Simulation summary

compound; space group; system; functional; remark; result
Rb3ScCl6; R-3; -; DFT-PBEsol; -; E_form -2.1 eV atom⁻¹
TaSiP2; Amm2; -; PET-OMAD-S (machine-learned potential); without LO-TO splitting; highest-frequency Γ mode without LO–TO splitting 408 cm^-1
AgInSeS; I212121; -; hybrid DFT (HSE06); -; theoretical electronic band gap 1.3 eV
orthorhombic AuCu; Pmmn; -; DFT (LDA); -; "near-Fermi-level density of states (DOS, window half-width ≈ 0.2 eV) 0.269 states/eV per atom; average Fermi velocity 9.780 10⁵ m/s"
tetragonal MnCo5Pd2; I4/mmm; -; hybrid DFT (HSE06); -; theoretical electronic band gap 0.0 eV
orthorhombic CuSn3O4; Amm2; -; DFT (LDA); -; near-Fermi-level density of states (DOS, window half-width ≈ 0.2 eV) 0.265 states/eV per atom
tetragonal Ag2PtPd; P4/mmm; -; DFT (LDA); doubtful: it includes the strain energy of another functional's geometry; E_form 0.0 eV atom⁻¹
orthorhombic Sr2CaSb2; Cmc21; -; DFT-PBEsol; doubtful; static εr 18
hexagonal KLuO2; P63/mmc; in the unit cell of KYO2; DFT-PBEsol; without LO-TO splitting; highest-frequency Γ mode without LO–TO splitting 473 cm^-1
tetragonal LaTaNbIr2; I-4m2; -; optB88-vdW; -; volume 21 Å³/atom
orthorhombic Cu2GeTe3; Imm2; uniaxial [001] strain of -2.25%; HISS; -; near-Fermi-level density of states (DOS, window half-width ≈ 0.2 eV) 0.035 states/eV per atom
rhombohedral NiAg2In4; R-3m; -; DFT (r2SCAN); -; near-Fermi-level density of states (DOS, window half-width ≈ 0.2 eV) 0.416 states/eV per atom
monoclinic Y5InN6; P2/m; (010)-plane biaxial strain: +2.4%, cell clamped out of plane; GW (G0W0@r2SCAN); -; theoretical electronic band gap 1.3 eV
RbAuS2; P4/mbm; -; DFT-PBEsol; -; "arithmetic mean of the Voigt and Reuss shear moduli 13.18 GPa; isotropic Young's modulus in the Voigt–Reuss–Hill (VRH) scheme 33.88 GPa; elastic stiffness coefficient c11 35.16 GPa; elastic stiffness coefficient c12 14.25 GPa; elastic stiffness coefficient c13 12.94 GPa; elastic stiffness coefficient c33 112.0 GPa"
monoclinic PbNb2O6; C2/m; -; hybrid DFT (HSE06); -; theoretical electronic band gap 3.8 eV
trigonal ScHf3N2S2; P3m1; -; DFT (r2SCAN); -; E_form -1.8 eV atom⁻¹